MgSe2 (100) in C2/m (9.2 Å thick film) was studied in HSE, where its calculated minimum direct band gap equals 0.625 eV.